First-principles data

Crystal, Space group, Case, Method, Net spin on all the Ag atoms [electrons], Net spin on all the Ga atoms [electrons], Net spin on all the In atoms [electrons], Net spin on all the O atoms [electrons], Net spin on all the Zn atoms [electrons]
InGaZnO4 (IGZO), "P2/m, No. 10", "Ag atom occupying a Ga lattice site (Ag_Ga), Ga and Zn arranged in rows, -1 charge state, total spin 1/2, symmetry close to Cs", r²SCAN on HSE06 geometries, 0.45, 0.00, 0.00, 0.55, 0.00